DFT results

GFN1-xTB (tight binding) predicts that Ga2AlP2As (P3m1) has a C44 of 27.42 GPa.
PET-MAD-S 1.6 (machine-learned potential) predicts that LaH2F (P4/mmm) has a C44 of 2.97 GPa.
PET-OMAD-S (machine-learned potential) gives Zr2CuZnSi4 (P-4m2) a C44 of 106.4 GPa.
GFN1-xTB (tight binding) gives SiC (P63/mmc) a C44 of 93.97 GPa.